DFT results

CaMgYZn, (110)-cut slab, ca. 10 Å thick, outermost calcium exchanged for lithium / vdW-DF3-opt1 / calculated energy gap 0.00 eV
Cd2ZnS2Te (P3m1), (11-20) surface, 4.1 Å film / DFT-PBEsol / calculated energy gap 2.23 eV
HfRuFeGa (F-43m), (110) surface, 8.6 Å film / HISS / calculated energy gap 0.00 eV
Zr₂TiS₄Se₂ (Cm, no. 8), 2D sheet, 2L / DFT (LDA) / calculated energy gap 0.32 eV
RbBeF₃(001) slab (P2₁2₁2₁, no. 19), d_slab = 18.8 Å / DFT-HSE06 / calculated energy gap 8.31 eV
MgPdAuZn5 (C2/m) / r2SCAN+SOC / calculated energy gap 0.00 eV
Ti8V4PdAu3 (Cm) / DFT-HSE06 / calculated energy gap 0.00 eV
TaN (P6₃/mmc, no. 194) / DFT-HSE06 / calculated energy gap 0.00 eV [observed: TaN (ε, hexagonal B35): band gap = 0 eV (a metal, no gap)]
ordered Hf₀.₆Zr₀.₄S₀.₂Se₁.₈ (Cm, no. 8) / HSE06+D3 / calculated energy gap 1.13 eV
Co2Os2Ga (Cm) / optPBE-vdW / calculated energy gap 0.00 eV
Mg₄CuZn(100) slab (I422, no. 97), d_slab = 6.5 Å / HSE12s / calculated energy gap 0.00 eV
LiLaSn2 (Cmcm) / HSE03 / calculated energy gap 0.00 eV
CaIr2B2, (010) film, about 9 Å thick, with Mg for the outermost Ca / DFT-r2SCAN / calculated energy gap 0.00 eV
LaZrPd₂Sb₂, (112̄0)-cut slab, thickness t ≈ 9 Å (ordered-cell indices), Lu substitution at the outermost La sites / DFT-HSE06 / calculated energy gap 0.00 eV
BaAg₂InSe₄(100) slab (I4̄2m, no. 121), d_slab = 10.8 Å / DFT-HSE06 / calculated energy gap 0.00 eV
MgLaInSiO₆ (I4̄, no. 82) / DFT-r2SCAN / calculated energy gap 2.24 eV